According to DFT-PBEsol, Li8HfO6 (space group R-3) (remark: doubtful) has an electron effective mass of 1.49 m_e.

According to revPBE+D3(BJ), Al2TeSe (space group R3m) has an electron effective mass of 0.37 m_e.